We ran r2SCAN meta-GGA on CrNbN2 (P63/mmc) and found that its V/N is 9.8 Å3/atom.
When cubic Ga1 Nb1 Os2 (#225) is calculated with r2SCAN meta-GGA, the V/N is 14.9 Å3/atom.